Calculations on a surface N atom (bonded to 3 Si; 3.6 Å below the adsorbate-free surface's top heavy atom) beside intact adsorbed BuNH2 on amorphous Si$_3$N$_4$ with areal densities of 4.3 × 10¹⁴ NH$_2$/cm² and 4.3 × 10¹⁴ NH/cm² (adsorbate coverage of 0.86 per nm²) with r2SCAN ΔSCF on r2SCAN+rVV10 geometries (remark: its lab check passed, but had no case like this; one small patch, and a learned potential made the glass; the surface is metastable, as it has a lower form; a bond of the surface opens) yield a core-level N 1s binding energy (from the vacuum level of the adsorbate-free surface, calibrated to one measured line) of 401.23 eV, a core-level N 1s binding-energy shift (relative to the substrate's own line) of 0.21 eV, an initial-state part of the N 1s shift (relative to the substrate's own line) of 0.41 eV and a final-state (screening) part of the N 1s shift (relative to the substrate's own line) of -0.20 eV.